Simulation summary

Within r2SCAN, Sn5Si7 (space group Cm) (at 3 GPa) is found to have a calculated band gap E_g of 0.0 eV.

GaAlS3 (space group Cc) (+1.5% uniaxial strain along [001], other dimensions held) was studied in HSE06, where its calculated band gap E_g equals 3.3 eV.

Within PBEsol, In2SeBr6 (space group I4/m) is found to have a VRH shear modulus G of 4.93 GPa, a Hill Young's modulus E_H of 13.64 GPa, an elastic stiffness coefficient c11 of 33.69 GPa, an elastic stiffness coefficient c12 of 9.01 GPa, an elastic stiffness coefficient c13 of 15.38 GPa and an elastic stiffness coefficient c33 of 28.04 GPa.

Within r2SCAN, AsInO3 (space group Pna21) is found to have a calculated smallest valence-to-conduction band gap at the same k-point of 3.049 eV.